Simulation summary

According to ωB97X-D3(BJ), gaseous IrCl3(NH2) (name: amidotrichloroiridium) has a widest angle at iridium between Ir–Cl and Ir–N bonds of 143 °.